crystal  case  method  remark  result
wurtzite AlN alloyed with Be and Zr at 16.7% and 16.7% of the cation sites, respectively  cell relaxed to zero stress, single Al32Be8Zr8N48 SQS, all units switched together via the layered hexagonal phase  r²SCAN+rVV10  not checked against measurements  switching barrier 169.6 meV per formula unit; energy of the reversed state relative to the start, with the dopants left in place -3.7 meV per formula unit; spontaneous polarization (half the charge switched along c) 118.4 μC/cm²
reaction Co(acac)3* + H* → Co(acac)2* + Hacac* on Al/Co-terminated CoAl(110)  Hacac: acetylacetone (enol), acac: acetylacetonate  harmonic transition-state theory on r²SCAN+rVV10//rev-vdW-DF2  the same calculation in rev-vdW-DF2 missed its lab check on barriers; the energy of spin polarization is rev-vdW-DF2's; the program warned about an electronic state; may be too high, as its change with spin is borrowed; DFT didn't follow the whole path; the slab's lower magnetic state isn't used  log10 of the backward rate constant in s⁻¹ (300 °C, per site at unit coverages) -8.4